{"formula": "rhombohedral zinc indium gallium oxide (ZnInGaO4)", "sg": "No. 160", "case": "erbium replacing zinc (Er(Zn)), modeled as ordered, q = +1 defects at 1E20/cm³, no phonon scattering by electrons or holes", "xc": "PBEsol (partly with r²SCAN force constants) + T-matrix and Boltzmann transport", "remark": "the same calculation in r2SCAN missed its lab check on dopants that give free carriers; the defect's scattering is probably a little low; the real, disordered material conducts heat much less well", "mean defect-induced phonon scattering rate at 0.5 THz [ns⁻¹]": 0.045, "mean defect-induced phonon scattering rate at 1 THz [ns⁻¹]": 0.95, "mean defect-induced phonon scattering rate at 1.5 THz [ns⁻¹]": 12, "mean defect-induced phonon scattering rate at 2 THz [ns⁻¹]": 99, "mean defect-induced phonon scattering rate at 3 THz [ns⁻¹]": 69, "mean defect-induced phonon scattering rate at 4 THz [ns⁻¹]": 43}